DFT results

TaFeGe [Pnma], (013) surface, no spin by DFT (PBEsol) → specific surface energy 2.4 J/m²
half-Heusler TiPdSn [F4̄3m], (210) surface plane by r2SCAN+rVV10 → specific surface energy 1.9 J/m²
CuMg₇In₈F₄₀ (copper magnesium indium fluoride) [P1̄], (111) surface plane by DFT (r2SCAN) → specific surface energy 0.9 J/m²
BaYCuFeO₅ [P4mm], (102) surface plane by DFT (r2SCAN) (remark: may be polar) → specific surface energy 1.1 J/m²
NaCu7In8Te16 [I-4], (100) surface by DFT (r2SCAN) → specific surface energy 0.3 J/m²
MgP₂ (magnesium phosphide) [Pna2₁], (100) surface plane by DFT (r2SCAN) → specific surface energy 0.6 J/m²
HfCuSiAs [P4/nmm], (113) surface plane by r2SCAN+rVV10 → specific surface energy 1.8 J/m²
intermetallic Ru₅Ir₄ [I4/mmm], (211) surface plane by DFT (r2SCAN) → specific surface energy 3.1 J/m²
ordered Hg₀.₈Cd₀.₂Se [I4̄m2], (001) surface plane by DFT (r2SCAN) → specific surface energy 0.1 J/m²
half-Heusler ThRhSb, (210) surface plane by DFT (r2SCAN) (remark: may be polar) → specific surface energy 1.3 J/m²
Mn3Ge5Br16 [C2/m], (001) surface by DFT (r2SCAN) → specific surface energy 0.0 J/m²
intermetallic NiZnAl₄ [I4₁/amd], (110) surface plane, no spin by DFT (r2SCAN) → specific surface energy 1.4 J/m²